DFT results

According to SevenNet-0 (machine-learned potential), RuCrP2 (Pmc21) has a bulk elastic modulus of 144 GPa.